First-principles data

formula; space group; case; theory; average distance from each atom to its closest neighbor [Å]; shortest Ge–neighbor distance in the first coordination shell [Å]; longest Ge–X distance (X = first-shell neighbor) [Å]
GeO6Si2; C2, no. 5; -2.4% biaxial (001) strain at constant perpendicular cell length; DFT-PBEsol; 1.637; 1.737; 1.743